[r²SCAN] Al(IO3)F2 (P63): ρ = 3.52 g cm⁻³, formation energy ΔEcp relative to the most competing phases = 61 meV per atom, cohesive energy (E_coh) = 4.11 eV/atom